Computed values

Task: estimate the r2SCAN meta-GGA result for PaO2Br in Cmcm.
Answer: formation enthalpy -3.26 eV/atom

Task: estimate the r2SCAN meta-GGA result for NaIr2As2 in I4/mmm.
Answer: volumetric mass density 9.34 g/cm3, cohesive energy of the solid 4.64 eV/atom and density of states at the Fermi level 0.26 per eV per atom

Q: What does r2SCAN meta-GGA give for YAgSn2 in I4/mcm?
A: The net magnetization is 0.00 Bohr magnetons per atom.

Q: What does r2SCAN meta-GGA give for LaPt2Cd2 in I4/mmm?
A: The calculated E_g is 0.00 eV.